Computed values

CdCu₂S₂Se₂Si (C2), conduction electrons; r2SCAN + spin-orbit coupling; maximum S²σ/τ at 900 K for abs(S) ≥ 100 μV/K 8.3 ×10¹⁰ W/(m K² s)
Li₂BaMg₂Si₂ (lithium barium magnesium silicide) (R-3m), hole transport; r2SCAN + spin-orbit coupling (remark: The undoped crystal's own electrons and holes change the coefficient by 10 μV/K or more up to 10²⁰ per cm³ at 300 K, up to 10²⁰ at 600 K and up to 10²⁰ at 900 K, and the second set's often at heavier doping and lower temperature too. Those values, of which some even have their sign reversed, hang on the overlap, and on giving electrons and holes the same relaxation time. r2SCAN can close a real gap. HSE06 gives these bands no gap); maximum S²σ/τ at room temperature 4.5 ×10¹⁰ W/(m K² s); maximum S²σ/τ at 600 K 12 ×10¹⁰ W/(m K² s); maximum S²σ/τ at 900 K 26 ×10¹⁰ W/(m K² s)
BaMgF4 (Cmc21), holes; HSE06 + spin-orbit coupling (remark: The holes are so heavy that they may hop rather than move in bands, which the calculation assumes); maximum S²σ/τ at room temperature 15 ×10¹⁰ W/(m K² s); maximum S²σ/τ at 600 K 16 ×10¹⁰ W/(m K² s); maximum S²σ/τ at 900 K 15 ×10¹⁰ W/(m K² s)
ordered CaHf₀.₅Zr₀.₅O₃ (P2₁/c), hole transport; HSE06 + spin-orbit coupling; maximum S²σ/τ at room temperature 9.3 ×10¹⁰ W/(m K² s); maximum S²σ/τ at 600 K 21 ×10¹⁰ W/(m K² s); maximum S²σ/τ at 900 K 26 ×10¹⁰ W/(m K² s)
Ga2Te5 (I4/m), electrons; r2SCAN + spin-orbit coupling (remark: The undoped crystal's own electrons and holes change the coefficient by 10 μV/K or more up to 10¹⁸ per cm³ at 900 K, and the second set's often at heavier doping and lower temperature too. Those values hang on the gap, and on giving electrons and holes the same relaxation time. r2SCAN usually makes a gap too narrow. HSE06 gives these bands a gap of 1.44 eV); maximum S²σ/τ at room temperature for abs(S) ≥ 100 μV/K 12 ×10¹⁰ W/(m K² s); maximum S²σ/τ at 600 K for abs(S) ≥ 100 μV/K 45 ×10¹⁰ W/(m K² s)
wolframite-type MgMoO4 (P2/c), holes; HSE06 + spin-orbit coupling; maximum S²σ/τ at room temperature 24 ×10¹⁰ W/(m K² s); maximum S²σ/τ at 600 K 38 ×10¹⁰ W/(m K² s); maximum S²σ/τ at 900 K 41 ×10¹⁰ W/(m K² s)
CaAgBi intermetallic (P6₃mc), conduction electrons; r2SCAN + spin-orbit coupling (remark: The undoped crystal's own electrons and holes change the coefficient by 10 μV/K or more up to 10²⁰ per cm³ at 300 K, up to 10²⁰ at 600 K and up to 10²¹ at 900 K, and the second set's often at heavier doping and lower temperature too. Those values hang on the overlap, and on giving electrons and holes the same relaxation time. r2SCAN can close a real gap. HSE06 gives these bands no gap); maximum S²σ/τ at 600 K for abs(S) ≥ 100 μV/K 55 ×10¹⁰ W/(m K² s)
YSc₂In₃Se₆ (yttrium scandium indium selenide) (C2/m), hole transport; r2SCAN + spin-orbit coupling (remark: The undoped crystal's own electrons and holes change the coefficient by 10 μV/K or more up to 10¹⁸ per cm³ at 600 K and up to 10¹⁹ at 900 K, and the second set's often at heavier doping and lower temperature too. Those values hang on the gap, and on giving electrons and holes the same relaxation time. r2SCAN usually makes a gap too narrow); maximum S²σ/τ at room temperature 2.4 ×10¹⁰ W/(m K² s); maximum S²σ/τ at 600 K 6.4 ×10¹⁰ W/(m K² s); maximum S²σ/τ at 900 K 11 ×10¹⁰ W/(m K² s)
YAgSn intermetallic (P6₃mc), hole transport; HSE06 + spin-orbit coupling; maximum S²σ/τ at room temperature 0.81 ×10¹⁰ W/(m K² s); maximum S²σ/τ at 600 K 3.0 ×10¹⁰ W/(m K² s); maximum S²σ/τ at 900 K 5.1 ×10¹⁰ W/(m K² s)
InSiSe3 (P-31m), electrons; HSE06 + spin-orbit coupling; maximum S²σ/τ at room temperature 6.1 ×10¹⁰ W/(m K² s); maximum S²σ/τ at 600 K 20 ×10¹⁰ W/(m K² s); maximum S²σ/τ at 900 K 36 ×10¹⁰ W/(m K² s)
Bi₂SSe₂ (Immm), conduction electrons; HSE06 + spin-orbit coupling; maximum S²σ/τ at room temperature 14 ×10¹⁰ W/(m K² s); maximum S²σ/τ at 600 K 45 ×10¹⁰ W/(m K² s); maximum S²σ/τ at 900 K 81 ×10¹⁰ W/(m K² s)
Cs₂ZrO₃ (cesium zirconium oxide) (Cmcm), conduction electrons; HSE06 + spin-orbit coupling; maximum S²σ/τ at room temperature for abs(S) ≥ 100 μV/K 8.2 ×10¹⁰ W/(m K² s)
AgC₂O₆Sc (C2/c), hole transport; r2SCAN + spin-orbit coupling (remark: The holes are so heavy that they may hop rather than move in bands, which the calculation assumes); maximum S²σ/τ at room temperature 7.2 ×10¹⁰ W/(m K² s); maximum S²σ/τ at 600 K 6.4 ×10¹⁰ W/(m K² s); maximum S²σ/τ at 900 K 5.5 ×10¹⁰ W/(m K² s)
Hg₃BeS₄ (mercury beryllium sulfide) (I-42m), hole transport; r2SCAN + spin-orbit coupling (remark: The undoped crystal's own electrons and holes change the coefficient by 10 μV/K or more up to 10¹⁸ per cm³ at 900 K, and the second set's often at heavier doping and lower temperature too. Those values hang on the gap, and on giving electrons and holes the same relaxation time. r2SCAN usually makes a gap too narrow. HSE06 gives these bands a gap of 1.38 eV); maximum S²σ/τ at room temperature 18 ×10¹⁰ W/(m K² s); maximum S²σ/τ at 600 K 50 ×10¹⁰ W/(m K² s); maximum S²σ/τ at 900 K 73 ×10¹⁰ W/(m K² s)
La₂O₇Si₂ (P1), hole transport; r2SCAN + spin-orbit coupling (remark: The holes are so heavy that they may hop rather than move in bands, which the calculation assumes); maximum S²σ/τ at room temperature 6.2 ×10¹⁰ W/(m K² s); maximum S²σ/τ at 600 K 6.2 ×10¹⁰ W/(m K² s); maximum S²σ/τ at 900 K 6.5 ×10¹⁰ W/(m K² s)
Ta2W2O11 (R-3m), holes; r2SCAN + spin-orbit coupling; maximum S²σ/τ at room temperature 28 ×10¹⁰ W/(m K² s); maximum S²σ/τ at 600 K 32 ×10¹⁰ W/(m K² s); maximum S²σ/τ at 900 K 33 ×10¹⁰ W/(m K² s)